Calculated properties

r2SCAN predicts that Pd on Ca's site in CaF2 (Fm-3m) (remark: this charge state isn't settled) has a minimum Pd–F interatomic distance in charge state +2 of 1.95 Å, a Pd displacement from the ideal lattice site, charge state +2 of 0.00 Å, a minimum Pd–F interatomic distance in charge state 0 of 1.97 Å, a Pd displacement from the ideal lattice site, charge state 0 of 1.12 Å, a minimum Pd–F interatomic distance in charge state -1 of 2.28 Å and a Pd displacement from the ideal lattice site, charge state -1 of 0.00 Å.